{"compound": "Ni2Se3", "space_group": "#163", "method": "r2SCAN", "cell volume per atom [Å^3/atom]": 17.6}
{"compound": "Fr2AmO3", "space_group": "Cmc21", "method": "r2SCAN", "Vzz at the Fr nucleus [×10²¹ V/m²]": 7.54, "quadrupole asymmetry parameter for francium": 0.39}
{"compound": "ZnGa", "space_group": "Cmcm", "method": "r2SCAN", "zinc 3d occupation number per atom": 10, "centroid of the occupied Zn 3d PDOS (EF = 0) [eV]": -7.97, "gallium 4s occupation number per atom": 1.3, "centroid of the occupied Ga 4s PDOS (EF = 0) [eV]": -6.12, "gallium 4p occupation number per atom": 2.3, "centroid of the occupied Ga 4p PDOS (EF = 0) [eV]": -4.25}
{"compound": "Ba3Cu2In9", "space_group": "#71", "method": "r2SCAN", "L* (CIELAB colour)": 83, "a* value": 0.00, "b* coordinate in CIELAB colour space": 1, "CIELAB chroma C*": 1}
{"compound": "Nb5Mo4Pt", "space_group": "#123", "method": "r2SCAN", "volume-specific absorption cross-section σ_abs/V of a small sphere in H₂O (400–700 nm) [μm²/μm³]": 11, "volume-specific absorption cross-section σ_abs/V of a small sphere in H₂O (700–1350 nm) [μm²/μm³]": 2.9}
{"compound": "C2H3F2NO", "space_group": "#14", "method": "r2SCAN+rVV10", "average Bader charge of C [e]": 1.39, "average Bader charge of H [e]": 0.39, "average Bader charge of O [e]": -1.25, "average Bader charge of N [e]": -1.33, "average Bader charge of F [e]": -0.68}
{"compound": "SrRh4Sn2", "space_group": "P42/mnm", "system": "119Sn Mössbauer spectrum", "method": "r2SCAN", "Sn Mössbauer shift δ (w.r.t. CaSnO3 or SnO2) [mm/s]": 1.71, "Mössbauer quadrupole splitting of tin [mm/s]": -1.01, "Vzz at the Sn nucleus [×10²¹ V/m²]": 12.2, "quadrupole asymmetry parameter for tin": 0.19}
{"compound": "RbTl(SH)2", "space_group": "#87", "method": "r2SCAN", "enthalpy of formation [eV/atom]": -0.60}